Calculated properties

[GGA-PBEsol] Y2S2Se (space group Immm): heat of formation = -2.06 eV/atom
[BEEF-vdW] ZnCd4S5 (space group I-4m2), -2.4% biaxial strain in the (001) plane: 50th-percentile optical transition energy = 5.597 eV, E_strain = 5.369 meV per atom, half-trace of the in-plane stress tensor (compression negative) = -1.312 GPa
[TASK] Li3N (space group P6/mmm), +1.2% biaxial strain in the (0001) plane: harmonic average of the effective mass of holes over crystal directions = 1.497 mₑ
[r2SCAN+D3(BJ)] C6H4S4 (space group P21/c): lattice parameter a = 13.66 Å, lattice constant b = 3.896 Å, c = 17.96 Å, theoretical density = 1.788 g/cm3, average nearest-neighbor distance ⟨dNN⟩ = 1.307 Å, lattice angle β of the conventional cell = 127.5 deg
[LDA] Al5CoTa (space group P4/mmm): DOS near EF (about ±0.2 eV) = 0.485 states/eV per atom
[HSE06+D3(BJ)] SnHfSe2Te2 (space group Cm), on the lattice of HfTiSe2Te2: DOS near EF (about ±0.2 eV) = 0.195 states/eV per atom
[HSE] SnAlNi (space group F-43m): DOS near EF (about ±0.2 eV) = 0.256 states/eV per atom, mean Fermi speed = 12.47 10⁵ m/s
[GGA-PBEsol] Bi2ZnO6 (space group C2/m): heat of formation = -0.85 eV/atom
[HSE] NbSnPtTe6 (space group R3), -2% biaxial strain in the (0001) plane: DOS near EF (about ±0.2 eV) = 0.419 states/eV per atom
[DD-RSH-CAM] InAl5P2As4 (space group P3m1): computed minimum direct energy gap = 1.944 eV, 50th-percentile optical transition energy = 5.038 eV
[r²SCAN] MoNi4 (space group I4/m): elastic constant C33 = 329.9 GPa, elastic constant C44 = 142.4 GPa, Voigt-Reuss-Hill Poisson ratio ν_VRH = 0.326, vL (polycrystal) = 6.259 km/s, transverse wave speed cT in a polycrystalline solid = 3.183 km/s, Debye temperature ΘD from the average sound velocity = 472.9 K
[LDA] Ca3BaS4 (space group Cmmm) (remark: doubtful: it includes the strain energy of another functional's geometry): heat of formation = -2.24 eV/atom
[rMS-RPBEl] SnNiRhCeSb (space group P4/nmm): DOS near EF (about ±0.2 eV) = 1.498 states/eV per atom, spin polarization near the Fermi level = 64.17 %, maximum local spin moment = 0.690 Bohr magnetons
[MACE-MPA-0 (machine-learned potential)] Al5Cu3NiCo (space group P4mm): polycrystalline shear modulus in the Voigt-Reuss-Hill approximation = 53.78 GPa, aggregate Young's modulus Y (VRH) = 143.6 GPa, elastic constant C11 = 188.4 GPa, elastic constant C12 = 125.1 GPa, elastic constant C13 = 130.7 GPa, elastic constant C33 = 163.2 GPa
[MACE-MPA-0 (machine-learned potential)] PdCoGeSi3 (space group R3m): bulk elastic modulus = 141 GPa
[GGA-PBEsol] Ti3HfO8 (space group Cm), -2% biaxial strain in the (100) plane: computed minimum direct energy gap = 2.695 eV
[PBEsol+DMFT] Zr4Pt2NiPd (space group Pm): long-time d-shell moment in the paramagnet (maximum over sites) = 0.059 Bohr magnetons, largest instantaneous d-electron local moment = 1.044 Bohr magnetons, quasiparticle mass renormalization = 1.028
[r2SCAN+SOC] tetragonal scheelite VBiO4, +1.6% biaxial strain in the (001) plane: electron band mass = 1.25 mₑ
[GGA-PBEsol] ZnSc2Sb4 (space group P-4m2), -0.8% biaxial strain in the (001) plane: half-trace of the in-plane stress tensor (compression negative) = -0.913 GPa
[DD-RSH-CAM] SrSbAsO6 (space group P312): computed minimum direct energy gap = 6.987 eV, 50th-percentile optical transition energy = 13.93 eV
[PET-MAD-S 1.6 (machine-learned potential)] B3AlN3Sb (space group Pm) (remark: without LO-TO splitting): highest Γ-point phonon frequency = 1316 cm-1
[r2SCAN+rVV10] RuCo3 (space group P-6m2) (remark: doubtful): average volume per atom = 11.5 A^3/atom
[LAK] Al2InB2Sb4P (space group Imm2), on the lattice of InAl2B2Sb4As: computed VBM–CBM gap = 0.87 eV
[GGA-PBEsol] Zr5Ge3 (space group P63/mcm), +1% biaxial strain in the (0001) plane: DOS near EF (about ±0.4 eV) = 0.534 states/eV per atom, E_strain = 3.745 meV per atom, half-trace of the in-plane stress tensor (compression negative) = 3.213 GPa